Simulation summary

PdPtGe (No. 129)
functional: the relaxation of a second structure type (r2SCAN)
theoretical half-Heusler KS band gap Eg^KS: 0.00 eV